DFT results

We ran GGA-PBEsol on anatase TiO2 with 1 Gd for Ti and 1 F for O in 8 formula units (lowest arrangement found, stress-free, space group Cm, the ideal anatase cell's axes a ≤ b) (remark: not checked against measurements) and found that its lattice constant a is 3.773 Å, its lattice constant b is 3.807 Å, its lattice constant c is 10.096 Å, its volume per formula unit is 36.25 Å³ and its largest deviation of a cell angle from 90° is 0.9 degrees.
When an N atom (in C11H24N3Zr; bonded to 2 C and Zr; accepting an H bond from O; one of 2 alike) of reacted ZrCp(NMe2)3 (turned into C11H24N3Zr (with H from the slab, on O)) on α-cristobalite SiO2(101) with 4.9 single silanols per nm² (coverage 0.61 per nm²) is calculated with r²SCAN ΔSCF on r²SCAN+rVV10 geometries (remark: its lab check passed, but had no case like this; other products may be lower), the core-level N 1s binding energy (from the vacuum level of the adsorbate-free surface, calibrated to one measured line) is 403.05 eV.